Simulation summary

B1 RbBr, (001) surface plane, 13.6 Å thick film; SCAN; electron affinity 1.18 eV
GaBAl₆P₈ [P1, No. 1]; DFT-r2SCAN; density 2.646 g/cm³; mean distance to the nearest neighbour 2.246 Å; lattice constant a 6.550 Å; lattice constant b 7.580 Å; lattice constant c 7.583 Å; mean distance from Ga to its 4 nearest neighbours 2.360 Å
Zr₂SnPtSe₈, ultrathin sheet; SCAN; electron affinity 5.08 eV
Na₂TaNbO₆ [R3, No. 146]; SevenNet-0 (machine-learned potential); bulk modulus 111 GPa
B1 YBi, (001) surface plane, 9.4 Å thick film; DFT-PBE; density of states within about 0.2 eV of the Fermi level 0.144 states/eV per atom
ordered Hf₀.₇₅Ti₀.₂₅Se₂ [C2/m, No. 12]; PET-MAD-S 1.6+D3(BJ) (machine-learned potential); volume 24.2 Å³ per atom
NaAu₂ [I4₁/amd, No. 141], Au_Na⁰, Na-rich chemical potentials, 24 atoms per supercell, biaxial ε∥ = -0.5% in (001); MACE-MPA-0 (machine-learned potential); formation energy 1.85 eV
SnSi₂ [I4/mmm, No. 139], (100) surface plane, 8.3 Å thick film; DFT-PBE; work function 4.46 eV
ordered Hf₀.₅Zr₀.₅Si₂ [Amm2, No. 38], (010) surface plane, 5.5 Å thick film; DFT-PBE; surface energy 1.98 J/m²
Nb2W5 [C2/m], (001) surface, 5.2 Å film; PET-OMat-S (machine-learned potential); surface energy 3.21 J/m²
SnHf₂SiO₈ [Imm2, No. 44]; DFT-PBEsol; lattice constant a 6.542 Å; lattice constant b 6.641 Å; lattice constant c 6.170 Å
CuAlPBr [R3m, No. 160], ultrathin sheet, layer count 1; DFT (LDA) (remark: doubtful: it includes the strain energy of another functional's geometry); formation energy -0.09 eV per atom